1. gas-phase electron-impact dissociative ionization Co(O)H2 + e⁻ → CoH2⁺ (rearranged) + O + 2e⁻: B2GP-PLYP-D3(BJ)//ωB97X-D3(BJ) (remark: not checked against measurements; the double hybrid and the other functionals disagree; spin-contaminated; a species has a lower, rearranged form; the neutral has a lower form) thermochemical threshold at 0 K 8.99 eV
2. gas-phase dissociative ionization e⁻ + Al(SiMe3)Cl → Al(SiMe3)⁺ + Cl + 2 e⁻: ωB97M-V//ωB97X-D3(BJ) (remark: not checked against measurements) thermochemical threshold at 0 K 10.45 eV
3. gas-phase ion-pair formation e⁻ + SiMe3(dmp) → SiMe3⁻ + dmp⁺ (rearranged) + e⁻, dmp: 3-dimethylaminopropyl: B2GP-PLYP-D3(BJ)//ωB97X-D3(BJ) (remark: not checked against measurements) thermochemical threshold at 0 K 7.88 eV
4. gas-phase dissociative electron attachment e⁻ + MoCl4(NMe2) → MoCl3(NMe2) + Cl⁻: ωB97M-V//ωB97X-D3(BJ) (remark: not checked against measurements) thermochemical threshold at 0 K -1.41 eV
5. gas-phase dissociative ionization e⁻ + BMe2 → BMe⁺ + CH3 + 2 e⁻: CCSD(T)//ωB97X-D3(BJ) (remark: not checked against measurements) thermochemical threshold at 0 K 11.91 eV
6. the gas-phase dissociative ionization e⁻ + n-C6H14 → CH3CHCH2CH2CH2CH3 + H⁺ + 2 e⁻, parent molecule: hexane: r²SCAN-D4//ωB97X-D3(BJ) thermochemical threshold at 0 K 17.52 eV
7. ion-pair production in the gas phase (e + InF2Br → InF2⁺ + Br⁻ + e): ωB97M-V//ωB97X-D3(BJ) (remark: not checked against measurements) thermochemical threshold at 0 K 8.83 eV
8. gas-phase electron-impact dissociative ionization RhCl(CO) + e⁻ → Cl⁺ + Rh(CO) + 2e⁻: ωB97M-V//ωB97X-D3(BJ) (remark: not checked against measurements; a ground state's spin is unsure) thermochemical threshold at 0 K 16.27 eV